DFT results

With rev-vdW-DF2, we obtain for Cu(CH3C(O)CHC(CH2)O)(acac) adsorbed on Al-terminated θ-CuAl2(001) (acac: acetylacetonate) (remark: the surface itself rearranges; a bond is so stretched that an adsorbate may be little more than its pieces) a total net Bader charge summed over the adsorbate atoms of -4.78 e, an adsorption-induced work function change at a coverage of one adsorbate per 1.83 nm² of -0.40 eV and an upper end of the adsorbate's harmonic vibrational spectrum of 3087 cm⁻¹. Calculations on HNMe2 adsorbed on TiN(111), with a full layer of O in the places of the next N (associative (non-dissociative) adsorption at 1.08 nm⁻²) with r2SCAN+rVV10 (remark: an idealized termination; a bond of the surface opens) yield a q_ads (Bader, net) of 0.20 e and a change in work function on adsorption (ΔΦ) of -1.80 eV. Calculations on Si₂H₆/NiSi(010), clean surface, Pnma setting (b shortest) (associative (non-dissociative) adsorption at 0.89 nm⁻²) with r2SCAN+rVV10 (remark: the thin slab distorts; the surface is metastable, as it has a lower form; at best metastable, as a reacted form is lower in r2SCAN+rVV10; some Bader basins are ill defined) yield a q_ads (Bader, net) of 0.16 e. Calculations on (allyl)(cyclopentadienyl)palladium adsorbed on bare Cu(111) (associative (non-dissociative) adsorption at 1.14 nm⁻²) with r2SCAN+rVV10 (remark: partly dissociated, with a bond stretched by over 18%) yield a q_ads (Bader, net) of -0.44 e and a change in work function on adsorption (ΔΦ) of -1.00 eV.